r2SCAN+rVV10 predicts that Si(111), with one Cl on each top Si atom, after adsorbing 6.9 Cl per nm² (1.15 nm² cell) (remark: a rebuilt layer, which a real surface needn't reach; from a provisional projection) has a mean Si–Si back-bond ICOHP before modification (intact bonds, lifted surface Si bonded to 1 added Cl) of -5.52 eV and a mean ICOHP of the surviving back bonds to silicon after modification, for a lifted surface silicon atom bonded to 1 of the added chlorine atoms of -5.06 eV.